Simulation summary

Ga₂AgNaO₄ [I4̄, tetragonal]; ensemble Monte Carlo (on r2SCAN's valleys corrected by HSE06) (remark: still rising where the simulation ends); maximum electron drift velocity: 2.40 10⁷ cm/s
Hf₂Sb₃Te [Pnnm, orthorhombic]; r2SCAN+rVV10, from the optical spectrum; plasma frequency of the Drude term: 1.97 eV
ordered Ga₀.₈₇₅Al₀.₁₂₅As [F4̄3m, cubic]; r2SCAN+rVV10; atomic volume: 23 Å^3/atom
Ni₄CoLa(1 3 1) slab [Cmmm, orthorhombic]; r2SCAN; surface energy γ: 1.8 J/m2